First-principles data

cubic GaSb, N-for-Sb substitution (N_Sb), neutral / r2SCAN + T-matrix and Boltzmann transport (remark: this method missed its lab check) / defect concentration for a 10% reduction in lattice thermal conductivity at 300 K 1.4e+19 cm⁻³ / defect concentration for a 50% reduction in lattice thermal conductivity at 300 K 2e+20 cm⁻³
wurtzite InN in P63mc, interstitial O, charge +1, 1 unpaired electron, no free-carrier scattering, averaged over directions / PBEsol (partly with r2SCAN force constants) + T-matrix and Boltzmann transport (remark: the same calculation in r2SCAN missed its lab check on dopants that give free carriers; the defect's scattering is probably a little low; leaves out scattering by the defect's spin or reorientation; from a small supercell, whose images affect the defect strongly; the host's gap nearly or wholly closes in this functional; rough, as an atom is too loosely held to be harmonic) / defect concentration for a 10% reduction in lattice thermal conductivity at 300 K 5.1e+18 cm⁻³ / defect concentration for a 50% reduction in lattice thermal conductivity at 300 K 7.1e+19 cm⁻³